First-principles data

We ran a hydrogen-like model (on r²SCAN's band mass) on B on a lattice site in Si (remark: a hydrogen-like estimate) and found that its depth of the deepest CTL from the closest band edge is 0.05 eV and its ionisation energy of the B acceptor (EA − E_VBM) is 0.05 eV.
When the H interstitial in orthorhombic Nd3S2Br5 in Pnma is calculated with r²SCAN+rVV10, against HSE06's band edges (remark: 4f levels left out), the depth of the deepest CTL from the closest band edge is 1.47 eV, the defect donor level below the conduction band edge is 1.47 eV, the acceptor transition level relative to the valence band maximum is 2.43 eV and the ΔE_form(H_i, q = +1) at the VBM is -0.45 eV.
When N on the O site in orthorhombic GaInBa2O5 in Imma is calculated with r²SCAN+rVV10, against HSE06's band edges, the depth of the deepest CTL from the closest band edge is 1.26 eV, the acceptor transition level relative to the valence band maximum is 1.26 eV, the classical capture barrier is 0.22 eV and the acceptor PL peak energy is 0.86 eV.
We ran r²SCAN+rVV10, against HSE06's band edges on N on O's site in SO2F2 in P41212 and found that its depth of the deepest CTL from the closest band edge is 3.69 eV, its defect donor level below the conduction band edge is 6.87 eV, its acceptor transition level relative to the valence band maximum is 4.64 eV, its classical capture barrier is 3.32 eV and its acceptor PL peak energy is 3.64 eV.
We ran r²SCAN+rVV10, against HSE06's band edges on the H interstitial in rhombohedral HgMgTe2 in R3m and found that its depth of the deepest CTL from the closest band edge is 0.14 eV, its defect donor level below the conduction band edge is 0.14 eV, its acceptor transition level relative to the valence band maximum is 0.88 eV and its ΔE_form(H_i, q = +1) at the VBM is 0.95 eV.
When interstitial Ga in Mg4Se3S in R3m is calculated with r²SCAN+rVV10, against HSE06's band edges, the depth of the deepest CTL from the closest band edge is 1.05 eV.
When Hg on the Tl site in orthorhombic TlCsF4 in Pbcm is calculated with r²SCAN, against HSE06's band edges, the depth of the deepest CTL from the closest band edge is 1.87 eV, the acceptor transition level relative to the valence band maximum is 2.70 eV, the classical capture barrier is 0.11 eV and the acceptor PL peak energy is 0.71 eV.
We ran a hydrogen-like model (on r²SCAN+rVV10's band mass) on interstitial H in HgCdTe2 in P-4m2 (remark: a hydrogen-like estimate) and found that its depth of the deepest CTL from the closest band edge is 0.00 eV and its defect donor level below the conduction band edge is 0.00 eV.
We ran r²SCAN, against HSE06's band edges on interstitial Zn in Lu3Ga5O12 in Ia-3d and found that its depth of the deepest CTL from the closest band edge is 1.22 eV.
We ran r²SCAN+rVV10, against HSE06's band edges on Si on the P site in InP and found that its depth of the deepest CTL from the closest band edge is 0.19 eV, its acceptor transition level relative to the valence band maximum is 0.19 eV, its classical capture barrier is 3.51 eV and its acceptor PL peak energy is 1.13 eV.
When the Mg interstitial in trigonal Sn2ZrO6 in P-31m is calculated with r²SCAN, against HSE06's band edges, the depth of the deepest CTL from the closest band edge is 0.97 eV.
We ran r²SCAN, against HSE06's band edges on the Co interstitial in monoclinic SnSi2O6 in C2/c and found that its depth of the deepest CTL from the closest band edge is 1.77 eV.
We ran r²SCAN+rVV10, against HSE06's band edges on interstitial H in TbAs3S6 in P21/m (remark: 4f levels left out) and found that its depth of the deepest CTL from the closest band edge is 0.57 eV, its defect donor level below the conduction band edge is 0.57 eV and its acceptor transition level relative to the valence band maximum is 0.76 eV.
We ran r²SCAN+rVV10, against HSE06's band edges on interstitial H in SbAsS3 in Pnma and found that its depth of the deepest CTL from the closest band edge is 0.75 eV, its defect donor level below the conduction band edge is 0.75 eV, its acceptor transition level relative to the valence band maximum is 1.15 eV and its ΔE_form(H_i, q = +1) at the VBM is -0.06 eV.
We ran r²SCAN, against HSE06's band edges on interstitial Mg in Bi6MoO12 in R-3 and found that its depth of the deepest CTL from the closest band edge is 0.39 eV.
When Ge on As's site in BeZnSi2As4 in I-4 is calculated with r²SCAN, against HSE06's band edges, the depth of the deepest CTL from the closest band edge is 0.24 eV, the acceptor transition level relative to the valence band maximum is 0.24 eV, the classical capture barrier is 2.52 eV and the acceptor PL peak energy is 1.34 eV.
We ran r²SCAN+rVV10, against HSE06's band edges on P on the S site in monoclinic ZrNa2S3 in C2/m and found that its depth of the deepest CTL from the closest band edge is 1.14 eV, its defect donor level below the conduction band edge is 1.58 eV and its dopant acceptor ionisation energy from the valence-band edge is 1.14 eV.
When the F interstitial in tetragonal Ga2MgGeN4 in I-42m is calculated with r²SCAN, against HSE06's band edges, the depth of the deepest CTL from the closest band edge is 1.20 eV and the acceptor transition level relative to the valence band maximum is 1.20 eV.
When N on O's site in YCuW2O8 in P2/c is calculated with r²SCAN, against HSE06's band edges, the depth of the deepest CTL from the closest band edge is 0.30 eV and the dopant acceptor ionisation energy from the valence-band edge is 0.30 eV.
We ran r²SCAN+rVV10, against HSE06's band edges on the H interstitial in cubic Ga4Sb3As in P-43m and found that its depth of the deepest CTL from the closest band edge is 0.01 eV, its defect donor level below the conduction band edge is 0.01 eV, its acceptor transition level relative to the valence band maximum is 0.46 eV and its ΔE_form(H_i, q = +1) at the VBM is 1.59 eV.
When Be on Al's site in Al2CS in I-42d is calculated with r²SCAN, against HSE06's band edges, the depth of the deepest CTL from the closest band edge is 0.71 eV, the acceptor transition level relative to the valence band maximum is 0.71 eV, the classical capture barrier is 0.84 eV and the acceptor PL peak energy is 1.31 eV.
When P on S's site in KNaS2 in P-62m is calculated with r²SCAN+rVV10, against HSE06's band edges, the depth of the deepest CTL from the closest band edge is 0.67 eV, the defect donor level below the conduction band edge is 1.97 eV and the dopant acceptor ionisation energy from the valence-band edge is 1.58 eV.
We ran r²SCAN, against HSE06's band edges on Mg on the Al site in orthorhombic Ga2Al4O10 in Pnnm and found that its depth of the deepest CTL from the closest band edge is 1.88 eV, its acceptor transition level relative to the valence band maximum is 1.88 eV, its classical capture barrier is 1.21 eV and its acceptor PL peak energy is 2.50 eV.
We ran r²SCAN, against HSE06's band edges on Mg on O's site in β-MgMoO4 in C2/m and found that its depth of the deepest CTL from the closest band edge is 2.44 eV.
We ran r²SCAN+rVV10, against HSE06's band edges on the H interstitial in orthorhombic GaRb3Sb2 in Ibam and found that its depth of the deepest CTL from the closest band edge is 0.50 eV, its defect donor level below the conduction band edge is 0.50 eV, its acceptor transition level relative to the valence band maximum is 0.58 eV and its ΔE_form(H_i, q = +1) at the VBM is 0.71 eV.
We ran r²SCAN+rVV10, against HSE06's band edges on the Cd interstitial in orthorhombic SnAg2Te2Se in Cmc2_1 and found that its depth of the deepest CTL from the closest band edge is 0.20 eV.
We ran r²SCAN+rVV10, against HSE06's band edges on Pd on the Ag site in orthorhombic Ag3PS4 in Pmn2_1 and found that its depth of the deepest CTL from the closest band edge is 0.99 eV, its defect donor level below the conduction band edge is 1.76 eV and its dopant acceptor ionisation energy from the valence-band edge is 1.34 eV.
When interstitial Zn in Y2MoO6 in C2/c is calculated with r²SCAN, against HSE06's band edges, the depth of the deepest CTL from the closest band edge is 1.04 eV.
We ran r²SCAN, against HSE06's band edges on the Zn interstitial in tetragonal CeNBr in P4/nmm (remark: relaxed again to a c axis 13% longer than its try's) and found that its depth of the deepest CTL from the closest band edge is 0.46 eV.
When Be on the Al site in orthorhombic Al3ScN4 in Amm2 is calculated with r²SCAN, against HSE06's band edges, the depth of the deepest CTL from the closest band edge is 1.58 eV and the dopant acceptor ionisation energy from the valence-band edge is 1.58 eV.
We ran r²SCAN+rVV10, against HSE06's band edges on Sb on the Te site in tetragonal AlInCu2Te4 in I-4 and found that its depth of the deepest CTL from the closest band edge is 0.19 eV and its dopant acceptor ionisation energy from the valence-band edge is 0.19 eV.
When B on the C site in 3C-SiC is calculated with r²SCAN, against HSE06's band edges, the depth of the deepest CTL from the closest band edge is 0.79 eV, the acceptor transition level relative to the valence band maximum is 0.79 eV, the classical capture barrier is 1.00 eV and the acceptor PL peak energy is 1.12 eV.